Simulation summary

Crystal  Space group  System  Theory  Mean distance to the nearest neighbour [Å]  Mean distance from the Ti site to its 6 nearest neighbours [Å]
cubic titanium sulfide TiS₂  Fd3̄m  with the lattice vectors of MnS₂  GGA-PBEsol  2.382  2.382